First-principles data

r²SCAN with a full core hole run on glassy InGaZnO4, O atom (neighbours Ga at 2.03 Å (which has 5 O), In at 2.04 Å (4 O), In at 2.22 Å (6 O); 2.34 Å from the defect) at an O vacancy (charge +2; the missing O was bonded to 2 In and 1 Ga; nearest metals In at 2.3 Å, In at 2.5 Å, Ga at 3.0 Å, In at 3.2 Å and Ga at 3.4 Å) (remark: such values missed their lab check; a learned potential made the glass) finished: O K-edge onset energy relative to that of the same atom in the defect-free cell = -0.93 eV, defect-induced shift of the same atom's O K-edge absorption centroid = -0.58 eV